DFT results

Task: estimate the PBEsol result for MgTiTa2O8 (P2).
Answer: E<sub>f</sub> -2.97 eV/atom

Q: What does PBE give for ilmenite-type SnMnO<sub>3</sub> (R-3)?
A: The E<sub>f</sub> is -1.49 eV/atom.

Q: What does r2SCAN+rVV10 give for Pb<sub>2</sub>SbNbO<sub>6</sub> (Pmm2) (remark: doubtful: it includes the strain energy of another functional's geometry)?
A: The E<sub>f</sub> is -1.80 eV/atom.

Q: What does LDA give for AgCu5Sn2 (Pm) (remark: doubtful: it includes the strain energy of another functional's geometry)?
A: The E<sub>f</sub> is 0.02 eV/atom.

Q: What does r²SCAN give for γ′-Ni3Al (Pm-3m) (remark: doubtful: it includes the strain energy of another functional's geometry)?
A: The E<sub>f</sub> is -0.43 eV/atom.
Experiment gives it a formation enthalpy of -153.1 kJ/mol (cubic, 298 K).

Task: estimate the PBE result for Fe<sub>2</sub>Sm<sub>3</sub>Ge<sub>7</sub> (Cmmm).
Answer: E<sub>f</sub> -0.56 eV/atom

Q: What does PBEsol give for PbAu<sub>4</sub>SiP<sub>2</sub>As<sub>2</sub> (Amm2)?
A: The E<sub>f</sub> is 0.10 eV/atom.

Task: estimate the SevenNet-l3i5+D3(BJ) (machine-learned potential) result for PbSiP2 (P3m1).
Answer: E<sub>f</sub> 0.06 eV/atom

Q: What does PBE+U give for WFeO<sub>3</sub>F<sub>2</sub> (Cmcm)?
A: The E<sub>f</sub> is -2.34 eV/atom.

Task: estimate the MACE-MPA-0 (machine-learned potential) result for YInGa2Al2As6 (Cm).
Answer: E<sub>f</sub> -0.42 eV/atom

Task: estimate the BLYP result for Pt<sub>4</sub>NiCo<sub>3</sub> (Im-3m) (remark: doubtful: it includes the strain energy of another functional's geometry).
Answer: E<sub>f</sub> 0.07 eV/atom

Q: What does r²SCAN give for FeHI (P6<sub>3</sub>/mmc) (remark: not the ground state; doubtful: it includes the strain energy of another functional's geometry)?
A: The E<sub>f</sub> is 0.22 eV/atom.

Q: What does PET-OMat-S (machine-learned potential) give for Sn<sub>2</sub>Ni<sub>3</sub>Au<sub>2</sub> (Cm)?
A: The E<sub>f</sub> is -0.10 eV/atom.

Task: estimate the rVV10 result for Ca<sub>2</sub>OsAgO<sub>6</sub> (Fm-3m).
Answer: E<sub>f</sub> -1.59 eV/atom

Q: What does LDA give for AuPt<sub>3</sub> (Pm-3m) (remark: doubtful: it includes the strain energy of another functional's geometry)?
A: The E<sub>f</sub> is 0.07 eV/atom.

Task: estimate the PET-MAD-S 1.6 (machine-learned potential) result for PtNa<sub>2</sub>Si<sub>2</sub> (P-3m1).
Answer: E<sub>f</sub> 0.04 eV/atom

Q: What does PET-MAD-S 1.6 (machine-learned potential) give for TaNbAl4 (P2)?
A: The E<sub>f</sub> is -0.21 eV/atom.

Q: What does PBEsol give for AlScO<sub>3</sub> (R3)?
A: The E<sub>f</sub> is -3.30 eV/atom.

Q: What does MACE-MPA-0+D3(BJ) (machine-learned potential) give for Ti<sub>2</sub>ZrSr<sub>3</sub>O<sub>9</sub> (P-3m1)?
A: The E<sub>f</sub> is -3.40 eV/atom.

Q: What does PBE give for CrTiP<sub>4</sub> (Pnnm)?
A: The E<sub>f</sub> is -0.49 eV/atom.

Task: estimate the PBEsol result for ordered Hf<sub>0.5</sub>Zr<sub>2.5</sub>Ti<sub>2</sub>Si<sub>3</sub> (Amm2) (remark: doubtful: it includes the strain energy of another functional's geometry).
Answer: E<sub>f</sub> -0.91 eV/atom

Q: What does PET-MAD-S 1.6 (machine-learned potential) give for BaSrSn2Se6 (Imm2)?
A: The E<sub>f</sub> is -1.08 eV/atom.

Q: What does PET-OMat-S (machine-learned potential) give for Al<sub>2</sub>ZnCuBe<sub>2</sub> (Pm)?
A: The E<sub>f</sub> is 0.13 eV/atom.

Q: What does PET-OMat-S+D3(BJ) (machine-learned potential) give for ordered CdS<sub>0.5</sub>Se<sub>0.5</sub> (Pmc2<sub>1</sub>)?
A: The E<sub>f</sub> is -0.62 eV/atom.